DFT results

formula & symmetry & method & thermal expansion along c at 300 K by a learned potential [10⁻⁶/K] \\
\hline
Y3AlO6 & Cmc2_1 & a learned potential, quasi-harmonic to first order, on a structure that the potential relaxed and DFT didn't & 6.0 \\